Q: What does r2SCAN+U shifted to the HSE06 gap give for Ca2MnO4 [I41/acd]?
A: The calculated E<sub>onset</sub> − E<sub>g</sub> is 0.22 eV, the energy at which direct absorption first reaches 10 per micrometre is 3.49 eV, the direct absorption coefficient at 589 nm is 0.00 per μm and the ideal solar cell efficiency for a 0.5 μm thick absorber with direct absorption only is 5.2 %.